Simulation summary

Calculations on Si solute at the Σ13(320)[001] symmetric tilt grain boundary of fcc Cu (segregant areal density 1.45 nm^-2) with DFT (r2SCAN) (remark: this method missed its lab check) yield a most negative segregation energy among the sites, from the most stable site in bulk Cu (negative = attractive) of -0.31 eV.